Zr6Mo12O47Se [Cm, #8] was studied in r2SCAN+rVV10, where its bulk modulus equals 29 GPa.
Co10Te3 [P63/mmc, #194] was studied in r²SCAN, where its density equals 7.95 g/cm3, its formation energy ΔEcp relative to the most competing phases equals 192 meV per atom, its E_coh equals 4.03 eV atom⁻¹ and its Fermi-level density of states equals 0.55 per eV per atom.